Simulation summary

Crystal; Case; Functional; Remark; Log10 of the net rate per site in s⁻¹, ignoring competing reactions (150 °C); Log10 of the net rate per site in s⁻¹, ignoring competing reactions (250 °C); Log10 of the net rate per site in s⁻¹, ignoring competing reactions (350 °C)
amorphous SiO2 with 4.1×10¹⁴ OH/cm²; "reaction O-H* + Hf(NMe2)4 → O-Hf(NMe2)3* + HNMe2 (Hf(NMe2)4 = tetrakis(dimethylamido)hafnium) at a full inhibitor layer of butyltrihydroxysilane (bound by Si(nBu)(OH)3 + H* → SiC4H11O2* + H2O; 2.8 per nm²), 1.45 nm² cell, gas at 10 Pa"; transition-state theory on rev-vdW-DF2//r2SCAN+rVV10; "not checked against measurements; an unconfirmed saddle; one patch of a glass that a learned potential made; the separated products may be too high; the slab has a lower form; with estimated vibrations"; -4.9; -5.0; -5.0